Simulation summary

Q: What does r2SCAN give for monoclinic Ge2Te5 (C2/m)?
A: The ρ is 5.582 g/cm3, the mean distance to the closest neighbouring atom is 2.742 Å, the unit-cell parameter a is 14.03 Å, the cell length b is 4.171 Å, the unit cell dimension c is 9.872 Å and the angle between the a and c axes of the conventional cell is 126.2 °.

Q: What does PBEsol give for tetragonal MgHg4Se2Te3 (I-4m2)?
A: The ρ is 7.079 g/cm3, the mean distance to the closest neighbouring atom is 2.727 Å, the unit-cell parameter a is 4.511 Å, the unit cell dimension c is 31.52 Å and the mean distance d_avg of the 4 nearest atoms from the Mg site is 2.776 Å.

Task: estimate the HSE06 result for Mg6GeO8 (Fm-3m) (-1.6% biaxial strain in the (001) plane).
Answer: ρ 3.995 g/cm3, mean distance to the closest neighbouring atom 1.985 Å, minimum first-shell coordination distance d_min of Mg 2.061 Å, longest center-to-vertex distance in the Mg coordination polyhedron 2.125 Å and out-of-plane strain normal to (001) 1.135 %

Task: estimate the PBEsol result for CoNi2Hg (P4/mmm).
Answer: ρ 12.24 g/cm3, mean distance to the closest neighbouring atom 2.496 Å, unit-cell parameter a 2.748 Å, unit cell dimension c 6.768 Å and mean distance d_avg of the 12 nearest atoms from the Hg site 2.754 Å

In experiments on SiS2 (orthorhombic, Ibam), the density is 2.04 g/cm³.
Q: What does HSE06 give for SiS2 (C2221)?
A: The ρ is 2.110 g/cm3, the mean distance to the closest neighbouring atom is 2.130 Å, the unit-cell parameter a is 5.479 Å, the cell length b is 10.61 Å, the unit cell dimension c is 9.983 Å and the mean distance d_avg of the 2 nearest atoms from the S site is 2.136 Å.

Q: What does r2SCAN give for trigonal Sr3PbHf2O9 (P-3m1)?
A: The ρ is 7.547 g/cm3, the mean distance to the closest neighbouring atom is 2.227 Å, the unit-cell parameter a is 5.860 Å, the unit cell dimension c is 7.183 Å and the mean distance d_avg of the 6 nearest atoms from the Hf site is 2.048 Å.

Q: What does r2SCAN give for monoclinic YCuGa (C2/m)?
A: The ρ is 6.527 g/cm3, the mean distance to the closest neighbouring atom is 2.641 Å, the unit-cell parameter a is 10.11 Å, the cell length b is 4.301 Å, the unit cell dimension c is 7.035 Å and the angle between the a and c axes of the conventional cell is 132.3 °.

Task: estimate the HSE06 result for cubic Bi2Ge2O7 (Fd-3m).
Answer: ρ 8.607 g/cm3, mean distance to the closest neighbouring atom 2.004 Å, unit-cell parameter a 10.14 Å and mean distance d_avg of the 6 nearest atoms from the Ge site 1.932 Å

Task: estimate the r2SCAN result for hexagonal TaMnC (P-62m).
Answer: ρ 13.21 g/cm3, mean distance to the closest neighbouring atom 2.227 Å, unit-cell parameter a 5.944 Å, unit cell dimension c 3.056 Å and mean distance d_avg of the 11 nearest atoms from the Ta site 2.501 Å

Experimentally, unstrained Au (native gold, Fm-3m) has a density of 19.3 g/cm³.
Task: estimate the r2SCAN result for face-centered cubic gold (+2.4% axial strain in the [110] direction).
Answer: ρ 18.63 g/cm3 and longest center-to-vertex distance in the Au coordination polyhedron 2.988 Å

Q: What does r2SCAN give for orthorhombic BaCaIn2Bi4 (Imma)?
A: The ρ is 7.731 g/cm3, the mean distance to the closest neighbouring atom is 3.198 Å, the unit-cell parameter a is 7.066 Å, the cell length b is 7.178 Å, the unit cell dimension c is 21.05 Å and the mean distance d_avg of the 8 nearest atoms from the In site is 3.338 Å.

Task: estimate the r2SCAN result for tetragonal MgNi5Sn (P4/mmm).
Answer: ρ 7.770 g/cm3, mean distance to the closest neighbouring atom 2.513 Å, unit-cell parameter a 3.536 Å, unit cell dimension c 7.461 Å and d_avg (Ni site to first-shell neighbours) 2.537 Å